Calculated properties

When triclinic K2Ni2USe4 (P-1) is calculated with r2SCAN, the potassium electric field gradient (V_zz) is -1.16 ×10²¹ V/m², the asymmetry parameter η of the K EFG tensor is 0.30, the K quadrupolar coupling constant C_Q (absolute value) is 1.70 MHz, the frequency of the uppermost K NQR line is 0.861 MHz, the nickel electric field gradient (V_zz) is -5.35 ×10²¹ V/m² and the asymmetry parameter η of the Ni EFG tensor is 0.62.
We ran r2SCAN on Pd6GaAs (P4/mmm) and found that its average interband ε₂ between 800 and 2500 nm is 46.